First-principles data

compound & space group & case & method & remark & result \\
\hline
Mg$_4$Te$_3$Se & R3m & - & r2SCAN and r2SCAN+rVV10 & - & n$_o$ 2.199; refractive index for light polarized along the c axis 2.197 \\
Sc$_3$P$_2$ & Pnma & - & r²SCAN & - & TCR at 300 K 0.39 % per K; 77 K resistivity 6.9 μΩ·cm; resistivity of a 8 nm nanowire along the most favorable of the three axes at 300 K 48 μΩ·cm; current-weighted average electron MFP ⟨ℓ⟩ at 300 K 5.1 nm; Drude momentum relaxation time at 300 K 19 fs; electronic thermal conductivity κ$_e$ at 300 K estimated using the Wiedemann-Franz law 11 W/(m·K) \\
RuAsP & Pmn21 & electrons & r2SCAN + SOC & The undoped crystal's own electrons and holes change the coefficient by 10 μV/K or more up to 10¹⁹ per cm³ at 600 K and up to 10²⁰ at 900 K, and the second set's often at heavier doping and lower temperature too. Those values hang on the gap, and on giving electrons and holes the same relaxation time. r2SCAN usually makes a gap too narrow. HSE06 gives these bands a gap of 0.95 eV & maximum S²σ/τ at 300 K 8.7 ×10¹⁰ W/(m K² s); maximum S²σ/τ at 600 K 25 ×10¹⁰ W/(m K² s); maximum S²σ/τ at 900 K 56 ×10¹⁰ W/(m K² s) \\
NaSi$_3$BO$_8$ & P$\bar{1}$ & at a temperature of 300 K & r²SCAN & - & cutoff frequency for 50% of the phonon heat transport in 100 nm grains 79 cm-1; cutoff frequency for 90% of the phonon heat transport in 100 nm grains 435 cm-1 \\